Computed values

| Crystal | Space group | System | Method | Remark | Result |
|---|---|---|---|---|---|
| amorphous multicomponent oxide with In, Ga and Zn cations in a mole ratio of 5:1:3 | - | O atom (bonded to 4 In; 2.70 Å from the defect) (the higher in shift of 2 such) at an O vacancy holding one H (charge -1; as H on metal; the missing O was bonded to 4 In; nearest metals In at 1.8 Å, In at 1.9 Å, In at 2.1 Å, In at 2.8 Å and Ga at 3.7 Å) | r2SCAN | not checked against measurements; a learned potential made the glass; it may ionize in a larger cell; metals trap two of the electrons, and in HSE06 such forms are almost never as stable as charge +1; without the cell's charged background, about 0.2 eV higher per unit of positive charge; with the core hole its sign may differ | initial-state chemical shift of the O 1s binding energy from its mean in the defect-free film 0.36 eV; defect-induced initial-state shift in the O 1s binding energy of the same atom 0.13 eV |
| amorphous multicomponent oxide with In, Ga and Zn cations in a mole ratio of 2:1:3 | - | In atom (neighbours O at 2.09, 2.12, 2.17 and 2.19 Å; H at 1.80 Å; nearest metal In at 3.29 Å; 1.8 Å from the defect) at an O vacancy holding one H (charge -1; as H on metal; the missing O was bonded to 3 In and 1 Zn; nearest metals In at 2.0 Å, Zn at 2.4 Å, In at 2.4 Å, In at 2.5 Å and Zn at 2.9 Å) | r2SCAN ΔSCF | not checked against measurements; a learned potential made the glass; metals trap two of the electrons, and in HSE06 such forms are almost never as stable as charge +1; includes a lasting rearrangement of the glass; without the cell's charged background, about 0.2 eV higher per unit of positive charge | ΔE_B(In 3d) with respect to the pristine-film In average 0.40 eV |
| bare Ru(0001) | - | gain peak (mostly the antisymmetric C-H stretch of CH3 bonded to N; the higher in wavenumber of 2 such) in the infrared difference spectrum (after less before, reacting groups only, field normal to the surface, 20 cm-1 line width) of the step Hf(NMe2)4 → Hf(NMe2)3* + NMe2*, 1.0 nm² cell | r2SCAN+rVV10 | not checked against measurements; the product may have lower forms | height-matched single-line IR intensity gained per simulation cell 7.8 km/mol |
| HfZrO4 | Pc | Ti on Hf's site next to interstitial H, polar orthorhombic phase, Hf and Zr in alternate (001) planes, charge -3, C1 symmetry, local vibrational mode: the highest of 3 | PBEsol at r2SCAN's lattice | - | harmonic vibrational frequency 1488 cm^-1 |
| 4H-SiC(0001̄):H (one H per top C atom) following adsorption of 2.0 HCl per square nanometre | - | reaction HCl(g) → HCl(surface, split or whole), 0.98 nm² cell | RPBE//r2SCAN+rVV10 | r2SCAN+rVV10 missed its lab check on metals; a rebuilt layer, which a real surface needn't reach; on the hexagonally stacked one of this polytype's two terraces | average reaction energy from zero to this coverage -0.06 eV; mean ΔE_rxn from 1.0 nm⁻² up to this coverage 0.01 eV |
| β-Si3N4(0001) with 6.0 NH2 and 6.0 NH per nm² | - | C atom (in a molecule with no bond to the surface; bonded to 3 H and C; one of 4 alike) of intact adsorbed Si(OEt)4, coverage 0.67 per nm² | r2SCAN ΔSCF on r2SCAN+rVV10 geometries | its lab check passed, but had no case like this | C 1s BE (vs. E_vac of the adsorbate-free surface, one-point calibration to experiment) 289.76 eV |
| interfacial Cu at coincident Ir(111)/TiN(001) | - | one solute atom per 1.02 nm², matched at 16:11 surface cells, rotated by 4.3°, TiN strained by 3.6% and 0.3% | r2SCAN | this method missed its lab check; an idealized interface, with no sites tried inside the TiN; may not be fully relaxed | Rice-Wang strengthening energy per solute atom (positive = strengthening, negative = embrittling), solute remaining on the Ir surface -0.04 eV; ΔW_sep per unit area, solute staying with the Ir slab on separation -0.01 J m⁻² |
| vacuum-separated HfO₂ (001) slab containing 6 cation layers and constructed from the monoclinic structure (space group P21/c) | - | 2×1 cell, bare, doped with 2 Sm for Hf and 1 O vacancy per 53 Å² cell, dopants in the outermost cation layer | PBEsol on r2SCAN+rVV10 geometries | not checked against measurements; includes a lasting rearrangement of the host | solution energy of Sm taking up bixbyite Sm₂O₃ and giving off monoclinic HfO₂ -0.462 eV per Sm; change in vacuum-level discontinuity on dopant incorporation (surface near the dopants minus remote surface) -1.34 eV |
| bare (110) surface of rutile GeO₂ | - | etch step SF4(g) → F (on 1 Ge) + SF3 (on 1 O) (SF4 breaking its S-F bond), 1.07 nm² cell | rev-vdW-DF2//r2SCAN+rVV10 | not checked against measurements; sensitive to the slab's thickness | reaction energy from separated reactants to product -1.48 eV |
| an adlayer of atomic N on Al-terminated Ni2Al3(10-11) | - | 1.21 nm² cell | rev-vdW-DF2 | lies above a mixture of thinner and denser layers in rev-vdW-DF2 | work function Φ at 6.6 nm⁻² 4.20 eV; q_Bader per adsorbate (average, 6.6 nm⁻²) -2.34 e; work function Φ at 8.3 nm⁻² 4.21 eV; q_Bader per adsorbate (average, 8.3 nm⁻²) -2.31 e |
| magnesium-doped Hf₀.₇₅Zr₀.₂₅O₂ in the polar Pca2_1 phase, Mg on 3.12% of cation sites with compensating V_O on 1.56% of O sites | - | stress-free, one quasi-random Hf23Zr8MgO63 cell | r2SCAN | not checked against measurements | cell parameter a 5.248 angstrom; b lattice parameter 5.038 angstrom; c-axis lattice parameter 5.079 angstrom |
| α-cristobalite SiO2(101) with 4.9 single silanols per nm² | - | band of the O-H stretch of hydrogen-bonded OH bonded to Si (the 2nd highest in wavenumber of 4 such; one mode per cell) at the reacting site before the step Si-O-H* + HfCl4 → Si-O-HfCl3* + HCl (earlier: SiCl4 binds at O-H and loses Cl as HCl, then H2O replaces the grafted group's Cl with OH, releasing HCl (three times)), 1.6 nm² cell | r2SCAN+rVV10 | not checked against measurements | infrared intensity per cell for polarization perpendicular to the surface 86 km/mol |
| TiCl₄ adsorbed on the I-precovered Si-terminated C54-TiSi₂(111) surface (5.9 I/nm²) | - | 1.36 nm² cell | rev-vdW-DF2 | this method missed its lab check on clean surfaces; the layer has a lower arrangement that the search missed; it binds differently on the clean surface | ΔE_ads relative to the clean surface (positive = weaker adsorption) 0.33 eV |
| amorphous multicomponent oxide with In, Ga and Zn cations in a mole ratio of 1:2:1 | - | Ga atom (bonded to 4 O at 1.84 to 1.91 Å), defect-free, quenched sample 5 | r2SCAN with semicore states | such values missed their lab check; a learned potential made the glass | gallium-71 quadrupolar coupling C_Q 26.4 MHz |
| wurtzite aluminum nitride | P6₃mc, #186 | pair made of Ca at the Al position and C at the N position (Ca_Al–C_N), charge +1, spin 1/2, about Cs symmetry, nucleus: Ca with 3 N at 2.17 to 2.23 Å and 1 C at 2.31 Å, part of the defect, 2.23 Å from the atom with the most spin | r2SCAN on HSE06 geometries | this charge is never the stable one | site spin magnetisation (Voronoi-cell integration) 0.048 electrons |
| HfO₂(1̄11) (monoclinic, clean surface) | - | Mo atom (bonded to O and 4 Cl, and to O of the surface) of intact adsorbed MoOCl4, coverage 0.76 per nm² | PBEsol ΔSCF on r2SCAN+rVV10 geometries | its lab check passed, but had no case like this; its calibration, in a metal, may not carry over; less sure, as electrons probably drifted into a level that the hole pulls down; functionals disagree widely; less sure for a transition metal in a compound | Mo 3d5/2 BE (vs. E_vac of the adsorbate-free surface, one-point calibration to experiment) 237.34 eV |
| zinc blende gallium phosphide | F4̄3m, #216 | Li at the Ga position (Li_Ga), charge -1, spin 1/2, about C3v symmetry, nucleus: Ga with 4 P at 2.31 to 2.38 Å, 4.6 Å from the atom with the most spin, mean of 6 alike | HSE06 | the isotropic part lacks core polarization | gallium-69 hyperfine parameter along the principal axis of weakest coupling -7.38 MHz; ⁶⁹Ga principal hyperfine coupling constant (second largest in magnitude) -7.69 MHz; principal value of A(⁶⁹Ga) with the greatest magnitude -8.10 MHz |
| rutile tin dioxide | - | Y at the Sn position (Y_Sn), charge +1, spin 1, about C2v symmetry, nucleus: Sn with 6 O at 2.04 to 2.09 Å, 3.66 Å from the atom with the most spin, mean of 4 alike | DD-PBE0 on HSE06 geometries | the isotropic part lacks core polarization | ¹¹⁹Sn isotropic hyperfine parameter 9.30 MHz; axial component b of the tin-119 hyperfine tensor (A∥ = A_iso + 2b) -0.59 MHz |
| amorphous multicomponent oxide with In, Ga and Zn cations in a mole ratio of 3:2:1 | - | O atom (bonded to 1 In and 2 Ga at 1.86 to 2.23 Å), defect-free, quenched sample 4 | LAK on r2SCAN geometries | such values missed their lab check; a learned potential made the glass; the sign means little, as η is near 1 | NQCC C_Q for ¹⁷O -3.90 MHz |
| c-boron arsenide | - | pair made of a missing B atom and Si at the B position (V_B–Si_B), charge -2, atom: As with 2 B at 2.08 Å and 1 Si at 2.26 Å, 1.8 Å from the defect | HSE06 ΔSCF on r2SCAN geometries | such values missed their lab check; one k-point can split like atoms by about 0.3 eV | ΔBE(As 3d) vs. defect-free bulk -1.80 eV |
| a CuInP2S6-type monolayer of CuLaP2Se6 | - | uniform polarization reversal at fixed lattice, starting with the dipole pointing up, s is the path length over all atoms | r2SCAN+rVV10 | not checked against measurements | electrostatic potential step ΔV at path length s = 0.27 Å (upper minus lower vacuum) 0.03 V; electrostatic potential step ΔV at path length s = 0.55 Å (upper minus lower vacuum) 0.02 V; electrostatic potential step ΔV at path length s = 0.86 Å (upper minus lower vacuum) -0.02 V; electrostatic potential step ΔV at path length s = 1.18 Å (upper minus lower vacuum) -0.04 V; electrostatic potential step ΔV at path length s = 1.46 Å (upper minus lower vacuum) -0.05 V; electrostatic potential step ΔV at path length s = 1.74 Å (upper minus lower vacuum) 0.00 V |
| S substitution for Ir at the coincidence-lattice interface between IrAl(110) and O-terminated α-quartz SiO₂(0001) | - | one solute atom per 1.27 nm², matched at 10:6 surface cells, rotated by 0°, SiO2 strained by 1.4% and -0.6% | r2SCAN | not checked against measurements; an idealized interface, with no sites tried inside the SiO2; the partner has distorted; the host has moments that may be an artifact; the solute relaxes over 1 Å off that site | segregation energy at the most stable site, relative to a substitutional site in bulk IrAl (negative = favorable segregation) -4.76 eV |
| amorphous InZnO_x (In/Zn = 5/1) | - | O atom (neighbours Zn at 1.92 Å (which has 4 O), In at 2.04 Å (4 O), In at 2.07 Å (5 O)), defect-free, quenched sample 4, 1 eV broadening, energy scale calibrated to ZnO's measured peak | r2SCAN with half a core hole | such values missed their lab check; a learned potential made the glass | oxygen K-edge XAS onset (0.25 Mb cross-section threshold) 531.33 eV; intensity-weighted mean energy of the O K-edge absorption (528–548 eV) 538.74 eV; O K-edge XAS peak position (1st of 4 peaks) 533.5 eV; O K-edge XAS peak position (peak 2 of 4) 537.7 eV; O K-edge absorption peak energy (3rd of 4 peaks) 543.1 eV; photon energy of the 4th of 4 absorption maxima at the oxygen K edge 546.3 eV |
| CuAu-ordered Ga₀.₅Al₀.₅As | P4̄m2, #115 | Ni at the Ga position (Ni_Ga), an ordered alloy | DD-RSH-CAM | this method missed its lab check | most positive thermodynamically stable charge state 0.00 e; lowest stable charge state q -1 e |